Relaxed structures from a DFT study of the reaction O-H* + NbCl5 → O-NbCl4* + HCl (first ligand exchange) on hydroxylated monoclinic HfO2(-111), with 2.3 terminal OH and 2.3 bridging OH per nm²

They can include metastable forms, forms that only their symmetry keeps from distorting, and reference structures, such as a clean host or a free molecule. Many lattices were held, and may come from another functional. Learned potentials proposed many of the starting structures, and made any amorphous part.

A slab (5 Cl, 12 H, 36 Hf, 1 Nb and 78 O atoms), relaxed in r2SCAN+rVV10 with the first 45 atoms held:
132
Lattice="11.8704 0 0 -4.9449 11.0328 0 0 0 27.5" pbc="T T F"
H 5.751 0.775 6.004
H 0.148 4.439 6
H 6.411 8.122 6.001
O 6.536 0.742 6.556
O 0.933 4.409 6.553
O 7.196 8.091 6.554
H 7.313 2.317 6.789
H 1.708 5.995 6.787
H -3.897 9.674 6.787
O 7.827 3.063 7.194
O 2.221 6.74 7.193
O -3.384 10.418 7.194
O 10.59 0.437 7.717
O 4.985 4.115 7.717
O -0.62 7.793 7.717
O 4.18 0.523 7.891
O -1.425 4.201 7.891
O 4.84 7.878 7.891
O 1.743 1.992 8.309
Hf 9.5 2.307 8.263
O 8.008 5.67 8.308
Hf 3.895 5.984 8.263
O 2.403 9.348 8.307
Hf -1.71 9.662 8.263
Hf 6.26 0.164 8.485
O 8.253 0.694 8.528
Hf 3.756 2.563 8.468
Hf 0.655 3.841 8.484
O 2.648 4.372 8.528
Hf -1.849 6.241 8.467
Hf 6.92 7.519 8.484
O -2.957 8.05 8.527
Hf 4.416 9.918 8.467
Hf 0.508 0.409 8.787
Hf 6.774 4.087 8.787
Hf 1.168 7.764 8.787
O 5.817 2.116 9.188
O 0.213 5.793 9.187
O 6.478 9.47 9.187
O -0.556 2.245 9.378
O 5.71 5.923 9.378
O 0.104 9.6 9.378
O 8.502 3.201 9.728
O 2.897 6.879 9.728
O -2.708 10.556 9.728
O 3.706 2.766 10.434
O -1.904 6.461 10.433
O 4.364 10.126 10.434
O 6.616 0.166 10.795
O 1.003 3.827 10.783
O 7.28 7.514 10.785
O 0.2 0.297 10.937
O 6.472 3.969 10.942
O 0.863 7.661 10.944
Hf 5.489 1.979 11.286
Hf -0.121 5.672 11.305
Hf 6.16 9.33 11.29
Hf -0.276 2.282 11.541
Hf 6.002 5.964 11.542
O 4.218 0.415 11.583
O -1.388 4.09 11.584
O 4.885 7.766 11.586
Hf 0.386 9.649 11.581
O 9.607 1.685 11.678
Hf 8.516 3.511 11.74
O 4.031 5.344 11.684
Hf 2.911 7.159 11.741
O -1.573 9.049 11.717
Hf -2.699 10.858 11.756
Hf 8.366 0.109 11.979
Hf 2.748 3.79 11.973
Hf -2.835 7.473 12.001
O 1.748 1.804 12.338
O 8.03 5.481 12.333
O 2.437 9.145 12.328
O 1.637 5.625 12.486
O -3.966 9.314 12.51
O 7.225 1.956 12.551
O 5.2 10.349 12.839
O 4.542 2.936 12.862
O -1.079 6.655 12.857
O -0.312 2.541 13.574
O 5.991 6.255 13.566
O 0.454 10.031 13.614
O 8.817 3.544 13.889
O 3.23 7.196 13.894
O -2.398 10.935 13.933
O 2.413 3.676 14.046
O -3.198 7.322 14.087
O 3.07 11.018 14.084
Hf 2.155 9.012 14.437
Hf 1.444 1.705 14.493
Hf 7.743 5.391 14.486
Hf 7.622 1.97 14.694
O -0.019 5.057 14.739
Hf 4.484 3.243 14.809
Hf 1.977 5.597 14.775
O 0.913 7.431 14.829
O 6.264 8.75 14.759
Hf -3.61 9.296 14.787
Hf 5.154 10.564 14.803
O 6.492 3.802 14.893
Hf -1.124 6.898 14.867
O 0.236 0.101 14.986
Hf 5.013 7.158 15.047
O 5.688 1.403 15.085
Hf -1.266 3.49 15.061
Hf -0.647 10.867 15.131
O -1.535 8.942 15.205
O 9.588 1.54 15.384
O 4.062 5.239 15.388
O 3.248 1.729 15.5
O 3.927 9.024 15.519
O -2.36 5.313 15.567
O 0.393 2.705 16.09
O 6.69 6.38 16.098
O 1.072 9.756 16.178
H 0.922 3.46 16.493
H 7.223 7.123 16.497
O 1.693 4.921 16.673
O -3.825 8.664 16.695
O 7.699 2.546 16.901
H 6.94 3.063 17.202
H 2.435 4.945 17.284
H -3.052 8.643 17.271
H 7.801 1.791 17.518
Cl -0.563 7.352 17.57
Cl -1.013 10.815 17.718
Nb 0.984 9.234 17.966
Cl 2.689 7.668 18.06
Cl 2.516 10.968 18.575
Cl 0.255 9.192 20.18

A slab (5 Cl, 12 H, 36 Hf, 1 Nb and 78 O atoms), relaxed in r2SCAN+rVV10 with the first 45 atoms held:
132
Lattice="11.8704 0 0 -4.9449 11.0328 0 0 0 27.5" pbc="T T F"
H 5.751 0.775 6.004
H 0.148 4.439 6
H 6.411 8.122 6.001
O 6.536 0.742 6.556
O 0.933 4.409 6.553
O 7.196 8.091 6.554
H 7.313 2.317 6.789
H 1.708 5.995 6.787
H -3.897 9.674 6.787
O 7.827 3.063 7.194
O 2.221 6.74 7.193
O -3.384 10.418 7.194
O 10.59 0.437 7.717
O 4.985 4.115 7.717
O -0.62 7.793 7.717
O 4.18 0.523 7.891
O -1.425 4.201 7.891
O 4.84 7.878 7.891
O 1.743 1.992 8.309
Hf 9.5 2.307 8.263
O 8.008 5.67 8.308
Hf 3.895 5.984 8.263
O 2.403 9.348 8.307
Hf -1.71 9.662 8.263
Hf 6.26 0.164 8.485
O 8.253 0.694 8.528
Hf 3.756 2.563 8.468
Hf 0.655 3.841 8.484
O 2.648 4.372 8.528
Hf -1.849 6.241 8.467
Hf 6.92 7.519 8.484
O -2.957 8.05 8.527
Hf 4.416 9.918 8.467
Hf 0.508 0.409 8.787
Hf 6.774 4.087 8.787
Hf 1.168 7.764 8.787
O 5.817 2.116 9.188
O 0.213 5.793 9.187
O 6.478 9.47 9.187
O -0.556 2.245 9.378
O 5.71 5.923 9.378
O 0.104 9.6 9.378
O 8.502 3.201 9.728
O 2.897 6.879 9.728
O -2.708 10.556 9.728
O 3.708 2.755 10.438
O -1.902 6.468 10.43
O 4.361 10.137 10.442
O 6.624 0.163 10.811
O 1.008 3.823 10.773
O 7.269 7.521 10.787
O 0.201 0.3 10.939
O 6.474 3.963 10.947
O 0.863 7.662 10.94
Hf 5.497 1.972 11.292
Hf -0.118 5.666 11.291
Hf 6.133 9.349 11.327
Hf -0.272 2.283 11.532
Hf 6.003 5.965 11.535
O 4.223 0.415 11.61
O -1.392 4.1 11.573
O 4.879 7.758 11.601
Hf 0.391 9.653 11.572
O 9.615 1.694 11.693
Hf 8.514 3.515 11.742
O 4.027 5.334 11.664
Hf 2.909 7.141 11.732
O -1.575 9.053 11.705
Hf -2.704 10.854 11.748
Hf 8.405 0.1 12.029
Hf 2.75 3.784 11.978
Hf -2.851 7.483 11.984
O 1.76 1.798 12.339
O 8.029 5.499 12.32
O 2.438 9.135 12.326
O 1.623 5.615 12.48
O -3.966 9.316 12.51
O 7.234 1.941 12.568
O -1.063 6.683 12.845
O 4.558 2.952 12.873
O 5.183 10.327 12.893
O -0.268 2.608 13.542
O 5.982 6.214 13.565
O 0.438 9.983 13.63
O 8.782 3.596 13.874
O 3.191 7.143 13.866
O -2.396 10.918 13.927
O 2.426 3.684 14.056
O -3.194 7.332 14.076
O 3.062 10.984 14.156
Hf 2.18 8.979 14.399
Hf 1.426 1.712 14.488
Hf 7.731 5.39 14.492
Hf 7.608 1.964 14.7
O -0.011 5.096 14.722
Hf 4.489 3.239 14.826
Hf 1.976 5.596 14.794
Hf -1.124 6.897 14.819
O 6.258 8.746 14.788
Hf -3.639 9.29 14.797
O 0.239 0.107 14.945
O 5.639 1.387 15.038
Hf -1.275 3.511 15.013
O 6.514 3.773 14.983
Hf 5.006 7.136 15.045
O 0.916 7.458 15.012
Hf 5.134 10.563 14.996
Hf -0.693 10.875 15.078
O 9.617 1.65 15.235
O -1.509 8.93 15.274
O 4.054 5.237 15.418
O 3.225 1.728 15.509
O 3.89 8.894 15.479
O -2.349 5.344 15.563
O 0.374 2.727 16.069
O 6.685 6.383 16.093
O 1.214 9.87 16.232
H 0.898 3.466 16.492
H 7.21 7.129 16.5
O 1.68 4.956 16.706
O -3.826 8.638 16.697
O 7.662 1.649 16.909
H 8.44 1.102 17.225
H 2.449 4.933 17.282
H -3.059 8.641 17.278
H 6.878 1.372 17.399
Cl 5.003 10.779 17.521
Cl -1.135 10.751 17.715
Nb 0.813 9.163 17.815
Cl -0.74 7.424 17.973
Cl 2.58 7.742 18.122
Cl 1.509 10.51 19.534

A slab (5 Cl, 12 H, 36 Hf, 1 Nb and 78 O atoms), relaxed in r2SCAN+rVV10 with the first 45 atoms held:
132
Lattice="11.8704 0 0 -4.9449 11.0328 0 0 0 27.5" pbc="T T F"
H 5.751 0.775 6.004
H 0.148 4.439 6
H 6.411 8.122 6.001
O 6.536 0.742 6.556
O 0.933 4.409 6.553
O 7.196 8.091 6.554
H 7.313 2.317 6.789
H 1.708 5.995 6.787
H -3.897 9.674 6.787
O 7.827 3.063 7.194
O 2.221 6.74 7.193
O -3.384 10.418 7.194
O 10.59 0.437 7.717
O 4.985 4.115 7.717
O -0.62 7.793 7.717
O 4.18 0.523 7.891
O -1.425 4.201 7.891
O 4.84 7.878 7.891
O 1.743 1.992 8.309
Hf 9.5 2.307 8.263
O 8.008 5.67 8.308
Hf 3.895 5.984 8.263
O 2.403 9.348 8.307
Hf -1.71 9.662 8.263
Hf 6.26 0.164 8.485
O 8.253 0.694 8.528
Hf 3.756 2.563 8.468
Hf 0.655 3.841 8.484
O 2.648 4.372 8.528
Hf -1.849 6.241 8.467
Hf 6.92 7.519 8.484
O -2.957 8.05 8.527
Hf 4.416 9.918 8.467
Hf 0.508 0.409 8.787
Hf 6.774 4.087 8.787
Hf 1.168 7.764 8.787
O 5.817 2.116 9.188
O 0.213 5.793 9.187
O 6.478 9.47 9.187
O -0.556 2.245 9.378
O 5.71 5.923 9.378
O 0.104 9.6 9.378
O 8.502 3.201 9.728
O 2.897 6.879 9.728
O -2.708 10.556 9.728
O 3.707 2.76 10.441
O -1.903 6.466 10.429
O 4.364 10.126 10.439
O 6.622 0.168 10.807
O 1.009 3.82 10.783
O 7.27 7.523 10.787
O 0.201 0.3 10.94
O 6.472 3.965 10.944
O 0.861 7.661 10.943
Hf 5.486 1.976 11.284
Hf -0.116 5.67 11.295
Hf 6.143 9.345 11.326
Hf -0.276 2.28 11.546
Hf 6 5.967 11.538
O 4.216 0.418 11.59
O -1.384 4.096 11.565
O 4.879 7.759 11.599
Hf 0.391 9.656 11.574
O 9.606 1.692 11.685
Hf 8.525 3.533 11.726
O 4.028 5.332 11.671
Hf 2.909 7.143 11.739
O -1.571 9.054 11.714
Hf -2.703 10.857 11.757
Hf 8.412 0.085 12.007
Hf 2.75 3.783 11.985
Hf -2.846 7.482 11.988
O 8.023 5.503 12.315
O 2.433 9.135 12.323
O 1.744 1.803 12.35
O 7.234 1.948 12.546
O 1.626 5.61 12.482
O -3.963 9.316 12.513
O -1.081 6.662 12.848
O 4.566 2.937 12.893
O 5.194 10.332 12.889
O -0.333 2.543 13.577
O 5.977 6.216 13.569
O 0.452 10.038 13.619
O 8.804 3.597 13.841
O 3.205 7.147 13.871
O -2.396 10.93 13.94
O 2.415 3.674 14.058
O -3.203 7.331 14.078
O 3.087 11.002 14.126
Hf 2.153 8.984 14.408
Hf 1.428 1.707 14.497
Hf 7.733 5.398 14.489
Hf 7.586 1.981 14.593
O -0.032 5.071 14.738
Hf 1.964 5.588 14.783
Hf -1.133 6.897 14.834
O 6.242 8.755 14.782
Hf -3.634 9.3 14.791
O 0.22 0.111 14.944
Hf 4.495 3.241 14.851
O 0.9 7.433 14.873
O 6.532 3.777 14.99
Hf 5 7.141 15.047
Hf 5.124 10.553 14.989
O 5.702 1.399 15.139
Hf -1.301 3.498 15.055
Hf -0.658 10.866 15.124
O -1.525 8.94 15.234
O 9.438 1.704 15.442
O 4.054 5.228 15.411
O 3.247 1.723 15.503
O 3.875 8.924 15.479
O -2.368 5.33 15.573
O 0.373 2.716 16.08
O 6.685 6.391 16.088
O 1.131 9.764 16.198
H 0.892 3.461 16.5
H 7.212 7.134 16.496
O 1.675 4.962 16.696
O -3.809 8.635 16.684
H 2.432 4.966 17.288
H -3.045 8.632 17.27
Cl 5.251 10.609 17.534
Cl -0.565 7.388 17.733
Cl -1 10.81 17.728
Nb 0.944 9.198 17.929
H 3.381 10.693 17.912
Cl 2.703 7.717 18.131
O 2.427 10.769 18.284
H 2.532 10.959 19.226
Cl 0.599 9.584 20.225

A slab (5 Cl, 12 H, 36 Hf, 1 Nb and 78 O atoms), relaxed in r2SCAN+rVV10 with the first 45 atoms held:
132
Lattice="11.8704 0 0 -4.9449 11.0328 0 0 0 27.5" pbc="T T F"
H 5.751 0.775 6.004
H 0.148 4.439 6
H 6.411 8.122 6.001
O 6.536 0.742 6.556
O 0.933 4.409 6.553
O 7.196 8.091 6.554
H 7.313 2.317 6.789
H 1.708 5.995 6.787
H -3.897 9.674 6.787
O 7.827 3.063 7.194
O 2.221 6.74 7.193
O -3.384 10.418 7.194
O 10.59 0.437 7.717
O 4.985 4.115 7.717
O -0.62 7.793 7.717
O 4.18 0.523 7.891
O -1.425 4.201 7.891
O 4.84 7.878 7.891
O 1.743 1.992 8.309
Hf 9.5 2.307 8.263
O 8.008 5.67 8.308
Hf 3.895 5.984 8.263
O 2.403 9.348 8.307
Hf -1.71 9.662 8.263
Hf 6.26 0.164 8.485
O 8.253 0.694 8.528
Hf 3.756 2.563 8.468
Hf 0.655 3.841 8.484
O 2.648 4.372 8.528
Hf -1.849 6.241 8.467
Hf 6.92 7.519 8.484
O -2.957 8.05 8.527
Hf 4.416 9.918 8.467
Hf 0.508 0.409 8.787
Hf 6.774 4.087 8.787
Hf 1.168 7.764 8.787
O 5.817 2.116 9.188
O 0.213 5.793 9.187
O 6.478 9.47 9.187
O -0.556 2.245 9.378
O 5.71 5.923 9.378
O 0.104 9.6 9.378
O 8.502 3.201 9.728
O 2.897 6.879 9.728
O -2.708 10.556 9.728
O 3.706 2.766 10.44
O -1.905 6.464 10.433
O 4.368 10.12 10.436
O 6.617 0.17 10.799
O 1.007 3.823 10.787
O 7.276 7.519 10.789
O 0.201 0.297 10.94
O 6.472 3.969 10.943
O 0.859 7.658 10.944
Hf 5.48 1.98 11.284
Hf -0.12 5.675 11.306
Hf 6.157 9.334 11.308
Hf -0.276 2.28 11.544
Hf 6.001 5.967 11.543
O 4.213 0.419 11.582
O -1.384 4.093 11.572
O 4.883 7.763 11.599
Hf 0.386 9.653 11.573
O 9.604 1.689 11.677
Hf 8.525 3.532 11.727
O 4.03 5.336 11.676
Hf 2.91 7.147 11.741
O -1.574 9.053 11.717
Hf -2.702 10.857 11.759
Hf 8.392 0.093 11.978
Hf 2.749 3.786 11.985
Hf -2.838 7.474 12.004
O 1.744 1.805 12.346
O 8.023 5.497 12.326
O 2.434 9.138 12.313
O 7.229 1.955 12.538
O 1.632 5.614 12.486
O -3.965 9.313 12.516
O 4.565 2.94 12.892
O -1.086 6.653 12.862
O 5.205 10.345 12.869
O -0.339 2.523 13.579
O 5.979 6.226 13.574
O 0.453 10.046 13.604
O 8.811 3.576 13.848
O 3.217 7.166 13.88
O -2.407 10.937 13.94
O 2.412 3.67 14.054
O -3.206 7.325 14.095
O 3.084 11.011 14.08
Hf 2.145 8.994 14.408
Hf 1.435 1.708 14.499
Hf 7.736 5.394 14.496
Hf 7.59 1.973 14.592
O -0.031 5.058 14.738
Hf 4.497 3.243 14.85
Hf 1.965 5.586 14.782
O 0.903 7.425 14.827
O 6.244 8.761 14.777
Hf -3.623 9.303 14.791
Hf -1.13 6.898 14.876
Hf 5.131 10.56 14.884
O 0.215 0.112 14.981
O 6.534 3.775 14.987
Hf 4.998 7.149 15.05
O 5.708 1.401 15.128
Hf -1.291 3.494 15.058
Hf -0.648 10.863 15.133
O -1.532 8.946 15.202
O 4.059 5.232 15.398
O 3.253 1.724 15.502
O 9.443 1.652 15.456
O 3.891 8.982 15.475
O -2.371 5.311 15.577
O 0.37 2.703 16.084
O 6.684 6.397 16.092
O 1.108 9.767 16.149
H 0.899 3.457 16.493
H 7.212 7.136 16.501
O 1.681 4.888 16.669
O -3.81 8.68 16.7
H 2.407 4.925 17.297
H -3.028 8.642 17.263
Cl -0.56 7.353 17.604
Cl 5.287 10.554 17.691
Cl -0.982 10.791 17.718
Nb 1.044 9.234 17.922
H 3.953 10.579 17.897
Cl 2.709 7.598 18.003
O 2.381 10.624 18.343
H 2.458 10.82 19.287
Cl 0.454 9.316 20.199

A slab (5 Cl, 12 H, 36 Hf, 1 Nb and 78 O atoms), relaxed in r2SCAN+rVV10 with the first 45 atoms held:
132
Lattice="11.8704 0 0 -4.9449 11.0328 0 0 0 27.5" pbc="T T F"
H 5.751 0.775 6.004
H 0.148 4.439 6
H 6.411 8.122 6.001
O 6.536 0.742 6.556
O 0.933 4.409 6.553
O 7.196 8.091 6.554
H 7.313 2.317 6.789
H 1.708 5.995 6.787
H -3.897 9.674 6.787
O 7.827 3.063 7.194
O 2.221 6.74 7.193
O -3.384 10.418 7.194
O 10.59 0.437 7.717
O 4.985 4.115 7.717
O -0.62 7.793 7.717
O 4.18 0.523 7.891
O -1.425 4.201 7.891
O 4.84 7.878 7.891
O 1.743 1.992 8.309
Hf 9.5 2.307 8.263
O 8.008 5.67 8.308
Hf 3.895 5.984 8.263
O 2.403 9.348 8.307
Hf -1.71 9.662 8.263
Hf 6.26 0.164 8.485
O 8.253 0.694 8.528
Hf 3.756 2.563 8.468
Hf 0.655 3.841 8.484
O 2.648 4.372 8.528
Hf -1.849 6.241 8.467
Hf 6.92 7.519 8.484
O -2.957 8.05 8.527
Hf 4.416 9.918 8.467
Hf 0.508 0.409 8.787
Hf 6.774 4.087 8.787
Hf 1.168 7.764 8.787
O 5.817 2.115 9.188
O 0.213 5.793 9.187
O 6.478 9.47 9.187
O -0.555 2.245 9.378
O 5.71 5.923 9.378
O 0.105 9.6 9.378
O 8.502 3.201 9.728
O 2.897 6.879 9.728
O -2.708 10.556 9.728
O 3.696 2.766 10.431
O -1.905 6.439 10.434
O 4.36 10.109 10.436
O 6.607 0.143 10.785
O 1.006 3.83 10.78
O 7.271 7.519 10.803
O 0.209 0.29 10.939
O 6.466 3.979 10.938
O 0.862 7.656 10.939
Hf 5.493 1.981 11.289
Hf -0.109 5.654 11.291
Hf 6.145 9.338 11.293
Hf -0.269 2.277 11.535
O 4.224 0.413 11.607
O -1.379 4.086 11.615
Hf 5.99 5.963 11.579
O 4.886 7.769 11.627
Hf 0.385 9.634 11.573
O 9.625 1.671 11.658
Hf 8.509 3.477 11.74
O 4.023 5.368 11.685
O -1.6 9.038 11.675
Hf -2.685 10.863 11.745
Hf 2.905 7.178 11.754
Hf 8.352 0.118 11.981
Hf 2.756 3.803 11.975
Hf -2.841 7.461 11.976
O 1.769 1.799 12.335
O 8.038 5.46 12.329
O 2.42 9.153 12.35
O 7.228 1.946 12.49
O 1.636 5.64 12.494
O -3.968 9.318 12.546
O 4.548 3.008 12.83
O -1.06 6.677 12.836
O 5.214 10.355 12.843
O -0.285 2.518 13.562
O 6.004 6.224 13.625
O 0.341 9.871 13.606
O 8.793 3.489 13.892
O 3.209 7.207 13.945
O -2.389 10.903 13.928
O 8.023 0.002 14.056
O 2.41 3.665 14.051
O -3.206 7.308 14.064
Hf 7.749 5.32 14.44
Hf 1.469 1.701 14.485
Hf 2.096 9.046 14.494
O -0.001 5.051 14.728
Hf -3.614 9.292 14.689
O 5.573 1.386 14.765
Hf 7.576 1.912 14.815
Hf 4.49 3.233 14.793
Hf 1.986 5.601 14.799
Hf -1.119 6.867 14.802
O 6.279 8.732 14.812
Hf 5.151 10.583 14.803
O 0.259 0.086 14.972
Hf -1.261 3.455 15.024
O 6.515 3.766 15.003
O 0.89 7.435 14.991
Hf 4.958 7.182 15.122
Hf -0.623 10.85 15.143
O 4.072 5.223 15.347
O 9.662 1.563 15.402
O -1.643 8.862 15.356
O -2.337 5.285 15.492
O 3.912 9.075 15.492
O 3.238 1.737 15.562
O 0.419 2.707 16.085
O 6.887 6.378 16.143
O 1.115 10.043 16.074
H 0.938 3.459 16.486
H 1.612 10.772 16.532
O 7.309 1.317 16.735
O 1.721 4.997 16.716
H 8.081 1.302 17.308
H 2.494 5.015 17.29
Cl -4.047 9.065 17.341
O -1.35 10.813 17.279
H 3.037 0.545 17.478
H -1.831 10.01 17.547
Cl 4.724 7.258 17.711
Nb 7.173 6.591 17.972
Cl -2.421 6.366 18.281
Cl 6.696 4.416 18.501
Cl 6.775 7.493 20.087

A slab (5 Cl, 12 H, 36 Hf, 1 Nb and 78 O atoms), relaxed in r2SCAN+rVV10 with the first 45 atoms held:
132
Lattice="11.8704 0 0 -4.9449 11.0328 0 0 0 27.5" pbc="T T F"
H 5.751 0.775 6.004
H 0.148 4.439 6
H 6.411 8.122 6.001
O 6.536 0.742 6.556
O 0.933 4.409 6.553
O 7.196 8.091 6.554
H 7.313 2.317 6.789
H 1.708 5.995 6.787
H -3.897 9.674 6.787
O 7.827 3.063 7.194
O 2.221 6.74 7.193
O -3.384 10.418 7.194
O 10.59 0.437 7.717
O 4.985 4.115 7.717
O -0.62 7.793 7.717
O 4.18 0.523 7.891
O -1.425 4.201 7.891
O 4.84 7.878 7.891
O 1.743 1.992 8.309
Hf 9.5 2.307 8.263
O 8.008 5.67 8.308
Hf 3.895 5.984 8.263
O 2.403 9.348 8.307
Hf -1.71 9.662 8.263
Hf 6.26 0.164 8.485
O 8.253 0.694 8.528
Hf 3.756 2.563 8.468
Hf 0.655 3.841 8.484
O 2.648 4.372 8.528
Hf -1.849 6.241 8.467
Hf 6.92 7.519 8.484
O -2.957 8.05 8.527
Hf 4.416 9.918 8.467
Hf 0.508 0.409 8.787
Hf 6.774 4.087 8.787
Hf 1.168 7.764 8.787
O 5.817 2.115 9.188
O 0.213 5.793 9.187
O 6.478 9.47 9.187
O -0.555 2.245 9.378
O 5.71 5.923 9.378
O 0.105 9.6 9.378
O 8.502 3.201 9.728
O 2.897 6.879 9.728
O -2.708 10.556 9.728
O 3.698 2.765 10.43
O -1.906 6.44 10.432
O 4.361 10.116 10.438
O 6.609 0.143 10.787
O 1.006 3.828 10.778
O 7.272 7.522 10.802
O 0.208 0.289 10.94
O 6.466 3.98 10.938
O 0.862 7.657 10.939
Hf 5.496 1.98 11.287
Hf -0.11 5.652 11.289
Hf 6.143 9.34 11.293
Hf -0.27 2.277 11.536
O 4.224 0.411 11.603
O -1.38 4.086 11.611
Hf 5.991 5.964 11.578
O 4.885 7.769 11.622
Hf 0.385 9.635 11.572
O 9.626 1.673 11.667
Hf 8.508 3.478 11.742
O 4.024 5.365 11.687
O -1.599 9.038 11.678
Hf -2.685 10.862 11.745
Hf 2.905 7.175 11.751
Hf 8.35 0.122 11.992
Hf 2.755 3.799 11.972
Hf -2.843 7.46 11.975
O 1.77 1.796 12.334
O 8.037 5.463 12.328
O 2.422 9.152 12.346
O 7.228 1.95 12.489
O 1.635 5.637 12.489
O -3.969 9.317 12.553
O 4.544 2.997 12.828
O -1.061 6.676 12.831
O 5.212 10.35 12.849
O -0.272 2.532 13.561
O 6.009 6.235 13.622
O 0.349 9.882 13.608
O 8.795 3.508 13.899
O 3.209 7.205 13.936
O -2.383 10.905 13.927
O 2.41 3.663 14.048
O 8.006 0.001 14.07
O -3.204 7.307 14.067
Hf 7.75 5.325 14.445
Hf 1.467 1.7 14.486
Hf 2.106 9.042 14.481
O 0 5.05 14.721
Hf -3.607 9.284 14.694
O 5.576 1.391 14.802
Hf 7.594 1.924 14.833
Hf 4.487 3.235 14.786
Hf 1.986 5.599 14.795
Hf -1.113 6.867 14.795
O 6.292 8.725 14.843
Hf 5.158 10.583 14.809
O 0.276 0.074 14.994
Hf -1.26 3.456 15.03
O 6.507 3.771 14.974
O 0.893 7.434 14.984
Hf 4.954 7.181 15.116
Hf -0.624 10.855 15.136
O 9.692 1.544 15.327
O 4.069 5.222 15.338
O -1.626 8.865 15.347
O -2.332 5.302 15.504
O 3.911 9.073 15.478
O 3.233 1.737 15.565
O 0.421 2.707 16.086
O 1.122 10.031 16.086
O 6.83 6.322 16.164
H 0.939 3.458 16.489
H 1.642 10.675 16.601
O 1.719 4.999 16.713
O 7.471 1.592 16.796
H 2.487 5.027 17.292
O -1.354 10.816 17.279
H 6.79 1.952 17.37
Cl -3.953 8.888 17.36
H 2.998 0.526 17.458
H -1.803 9.997 17.554
Cl 4.629 7.305 17.687
Nb 7.015 6.493 18.008
Cl 9.196 5.935 18.432
Cl 6.212 4.388 18.523
Cl 6.671 7.491 20.089

A slab (5 Cl, 12 H, 36 Hf, 1 Nb and 78 O atoms), relaxed in r2SCAN+rVV10 with the first 45 atoms held:
132
Lattice="11.8704 0 0 -4.9449 11.0328 0 0 0 27.5" pbc="T T F"
H 5.751 0.775 6.004
H 0.148 4.439 6
H 6.411 8.122 6.001
O 6.536 0.742 6.556
O 0.933 4.409 6.553
O 7.196 8.091 6.554
H 7.313 2.317 6.789
H 1.708 5.995 6.787
H -3.897 9.674 6.787
O 7.827 3.063 7.194
O 2.221 6.74 7.193
O -3.384 10.418 7.194
O 10.59 0.437 7.717
O 4.985 4.115 7.717
O -0.62 7.793 7.717
O 4.18 0.523 7.891
O -1.425 4.201 7.891
O 4.84 7.878 7.891
O 1.743 1.992 8.309
Hf 9.5 2.307 8.263
O 8.008 5.67 8.308
Hf 3.895 5.984 8.263
O 2.403 9.348 8.307
Hf -1.71 9.662 8.263
Hf 6.26 0.164 8.485
O 8.253 0.694 8.528
Hf 3.756 2.563 8.468
Hf 0.655 3.841 8.484
O 2.648 4.372 8.528
Hf -1.849 6.241 8.467
Hf 6.92 7.519 8.484
O -2.957 8.05 8.527
Hf 4.416 9.918 8.467
Hf 0.508 0.409 8.787
Hf 6.774 4.087 8.787
Hf 1.168 7.764 8.787
O 5.817 2.115 9.188
O 0.213 5.793 9.187
O 6.478 9.47 9.187
O -0.555 2.245 9.378
O 5.71 5.923 9.378
O 0.105 9.6 9.378
O 8.502 3.201 9.728
O 2.897 6.879 9.728
O -2.708 10.556 9.728
O 3.696 2.771 10.433
O -1.903 6.439 10.433
O 4.36 10.11 10.436
O 6.607 0.143 10.784
O 1.008 3.831 10.783
O 7.271 7.519 10.803
O 0.21 0.291 10.939
O 6.465 3.978 10.939
O 0.863 7.656 10.94
Hf 5.491 1.983 11.29
Hf -0.107 5.654 11.293
Hf 6.143 9.338 11.293
Hf -0.269 2.278 11.532
O 4.225 0.412 11.606
O -1.379 4.085 11.613
Hf 5.989 5.964 11.578
O 4.884 7.769 11.624
Hf 0.387 9.634 11.574
O 9.626 1.67 11.657
Hf 8.509 3.473 11.738
O 4.022 5.368 11.689
O -1.598 9.038 11.675
Hf -2.683 10.863 11.742
Hf 2.904 7.177 11.757
Hf 8.351 0.117 11.982
Hf 2.755 3.805 11.985
Hf -2.839 7.46 11.973
O 1.774 1.801 12.335
O 8.04 5.457 12.322
O 2.421 9.153 12.35
O 7.226 1.942 12.49
O 1.634 5.641 12.501
O -3.967 9.32 12.541
O 4.542 3.004 12.837
O -1.059 6.674 12.838
O 5.211 10.353 12.843
O -0.278 2.524 13.559
O 6.01 6.231 13.621
O 0.343 9.87 13.608
O 8.794 3.48 13.885
O -2.386 10.904 13.921
O 3.207 7.216 13.952
O 2.401 3.667 14.071
O -3.202 7.31 14.058
O 3.081 11.031 14.062
Hf 7.75 5.315 14.429
Hf 1.476 1.696 14.476
Hf 2.1 9.045 14.498
Hf -3.616 9.297 14.677
O 5.578 1.383 14.771
Hf 7.577 1.909 14.82
Hf 4.49 3.231 14.801
O -0.004 5.056 14.75
Hf 1.996 5.61 14.821
Hf -1.127 6.868 14.805
O 6.278 8.733 14.8
Hf 5.15 10.579 14.805
O 0.256 0.092 14.951
Hf -1.265 3.455 15.014
O 6.52 3.765 15.004
O 0.884 7.436 15
Hf 4.963 7.177 15.127
Hf -0.622 10.848 15.146
O 4.089 5.219 15.31
O 9.668 1.564 15.404
O -1.652 8.869 15.356
O -2.342 5.273 15.481
O 3.916 9.069 15.508
O 3.238 1.725 15.561
O 0.427 2.706 16.09
O 6.933 6.408 16.12
O 1.117 10.038 16.078
H 0.969 3.424 16.489
H 1.613 10.765 16.538
O 7.316 1.313 16.738
O 1.83 5.155 16.773
H 8.09 1.302 17.31
H 1.14 5.494 17.35
Cl -4.093 9.165 17.329
O -1.324 10.805 17.291
H 3.058 0.529 17.503
H -1.8 9.996 17.548
Cl 4.84 7.241 17.732
Nb 7.297 6.666 17.926
Cl -2.235 6.656 18.116
Cl 7.088 4.451 18.458
Cl 6.912 7.46 20.085
